First-principles data

rhombohedral AlF₃, antimony substituting for aluminum by DD-RSH-CAM (remark: a further charge may be stable) -> highest stable charge state 2 e, minimum stable charge state -4 e
orthorhombic Si₂ON₂ (space group Cmc2₁), copper interstitial by DFT-HSE06 (remark: a lower state may be missing; the carriers may be the host's own; a further charge may be stable; this method missed its lab check) -> highest stable charge state 1 e, minimum stable charge state -1 e
orthorhombic GeAsSe (space group Pnna), hydrogen substituting for selenium by DFT-HSE06 (remark: this method missed its lab check) -> highest stable charge state 1 e, minimum stable charge state -1 e
ferroelectric orthorhombic ZrO₂, sulfur substituting for oxygen, site 4a, local environment Zr: 3, O: 1, mean bond length at the site 2.23 Å by r2SCAN with HSE06 band edges (remark: a further charge may be stable) -> highest stable charge state 4 e, minimum stable charge state 0.00 e
CaF2 (space group Fm-3m), S on F's site by DFT-HSE06 (remark: a further charge may be stable; the carriers may be the host's own; a charge may not be stable; not checked against measurements) -> highest stable charge state 5 e
CuAu-ordered Ga₀.₅Al₀.₅As, lithium substituting for aluminum, ordered alloy by DFT-HSE06 (remark: a further charge may be stable) -> highest stable charge state 0.00 e, minimum stable charge state -2 e
GaP, zinc substituting for gallium by DD-RSH-CAM (remark: this method missed its lab check) -> highest stable charge state 0.00 e, minimum stable charge state -1 e
rutile TiO₂ (space group P4₂/mnm), tungsten substituting for titanium by DD-RSH-CAM (remark: a further charge may be stable) -> highest stable charge state 2 e, minimum stable charge state 0.00 e
h-BN (space group P63/mmc), interstitial As by r2SCAN+rVV10 with HSE06 band edges (remark: a lower state may be missing; a charge may not be stable; a further charge may be stable) -> highest stable charge state 3 e
tetragonal BaTiO3 (space group P4mm), In on Ba's site by DFT-HSE06 (remark: the perfect host is probably unstable at 0 K; this method missed its lab check) -> highest stable charge state 1 e, minimum stable charge state -1 e
InAs, gold substituting for indium by r2SCAN+rVV10 with HSE06 band edges (remark: a charge may not be stable; a further charge may be stable; this method missed its lab check) -> highest stable charge state 0.00 e, minimum stable charge state -1 e
HfSiO4 (space group I41/amd), interstitial Mg by DD-RSH-CAM (remark: a lower state may be missing; the carriers may be the host's own; a further charge may be stable; this method missed its lab check) -> highest stable charge state 2 e, minimum stable charge state 0.00 e
orthorhombic ordered Hf₀.₅Zr₀.₅O₂ (space group Cmmm), bromine substituting for oxygen, at the 4g position coordinated by 1 Hf and 2 Zr atoms, mean bond length 2.10 Å by r2SCAN with HSE06 band edges (remark: a further charge may be stable; this method missed its lab check) -> highest stable charge state 1 e, minimum stable charge state 0.00 e
2H-MoSe₂ (space group P6₃/mmc), aluminum substituting for molybdenum by r2SCAN+rVV10 with HSE06 band edges (remark: this method missed its lab check) -> highest stable charge state 0.00 e
rhombohedral MoS₂, iron interstitial by r2SCAN+rVV10 with HSE06 band edges (remark: a lower state may be missing; a charge may not be stable; a further charge may be stable) -> highest stable charge state 2 e, minimum stable charge state -2 e
GaN, chromium substituting for gallium by r2SCAN with HSE06 band edges (remark: a charge may not be stable; this method missed its lab check) -> highest stable charge state 3 e
tetragonal PbTiO3 (space group P4mm), P on Pb's site by r2SCAN with HSE06 band edges (remark: a further charge may be stable; this method missed its lab check) -> highest stable charge state 3 e, minimum stable charge state 0.00 e
GaAs, chromium substituting for gallium by r2SCAN with HSE06 band edges (remark: this method missed its lab check) -> highest stable charge state 1 e, minimum stable charge state -1 e
A-type La₂O₃, aluminum interstitial by r2SCAN with HSE06 band edges (remark: a lower state may be missing; a charge may not be stable; a further charge may be stable) -> highest stable charge state 3 e, minimum stable charge state 1 e
tetragonal ordered Ge₀.₂₅Si₀.₇₅ (space group P4̄m2), gold substituting for silicon, ordered alloy, Wyckoff 2g, site coordination 2 Si + 2 Ge, d_avg = 2.38 Å by DD-RSH-CAM (remark: this method missed its lab check) -> highest stable charge state 1 e, minimum stable charge state -1 e
cuprite (Cu₂O), tantalum substituting for copper by r2SCAN with HSE06 band edges (remark: a further charge may be stable) -> highest stable charge state 3 e
diamond-cubic Ge (space group Fd-3m), Cu on Ge's site by DFT-HSE06 (remark: a further charge may be stable; this method missed its lab check) -> highest stable charge state 0.00 e
monoclinic HfO₂ (space group P2₁/c), aluminum substituting for hafnium by r2SCAN with HSE06 band edges (remark: this method missed its lab check) -> highest stable charge state 1 e, minimum stable charge state -1 e
AlAs, barium substituting for aluminum by DD-RSH-CAM (remark: this method missed its lab check) -> highest stable charge state 1 e, minimum stable charge state -1 e
cubic BP, magnesium substituting for boron by DD-RSH-CAM (remark: this method missed its lab check) -> highest stable charge state 1 e, minimum stable charge state -1 e
wurtzite BeO (space group P63mc), Hf on Be's site by DD-RSH-CAM (remark: a further charge may be stable) -> highest stable charge state 2 e, minimum stable charge state -4 e
α-Ga₂O₃, aluminum substituting for gallium by DD-RSH-CAM (remark: the carriers may be the host's own; a charge may not be stable) -> highest stable charge state 2 e
zinc-blende CdS, carbon interstitial by r2SCAN with HSE06 band edges (remark: a lower state may be missing; a further charge may be stable) -> highest stable charge state 4 e, minimum stable charge state 0.00 e
romarchite (SnO), bromine substituting for oxygen by DD-RSH-CAM (remark: this method missed its lab check) -> highest stable charge state 1 e, minimum stable charge state 0.00 e
Y on Mo's site in free-standing monolayer 2H-MoTe2 by DFT-HSE06 -> most positive stable charge state 0.00 e, lowest stable charge state -2 e
rhombohedral Pb₂ZrTiO₆ (space group R3m), copper interstitial by r2SCAN with HSE06 band edges (remark: a lower state may be missing; a further charge may be stable) -> highest stable charge state 3 e
α-quartz SiO2 (space group P3221), interstitial Pt by r2SCAN with HSE06 band edges (remark: a lower state may be missing) -> highest stable charge state 2 e, minimum stable charge state -2 e